DFT results

At the r²SCAN+rVV10 level, a BaAg5(0001)/YB4(110) junction shows a work of interfacial separation of 2.33 J m-2, a shortest film–substrate distance of 2.19 Å and a work function difference (BaAg5 minus YB4) of -1.88 eV.
According to r²SCAN+rVV10, a Ta2Si(101)/LiOH(001) junction (remark: this method failed a lab check: work of separation) has a work of interfacial separation of 0.64 J m-2.
At the r²SCAN+rVV10 level, a CdO(100)/KNbO3(010) junction shows a work of interfacial separation of 0.93 J m-2, a shortest film–substrate distance of 1.95 Å and an interface dipole barrier of -1.24 eV.
According to r²SCAN+rVV10, a CaGeN2(100)/Nb2O5(100) junction has a work of interfacial separation of 2.48 J m-2, a shortest film–substrate distance of 1.81 Å and an interface dipole barrier of -1.36 eV.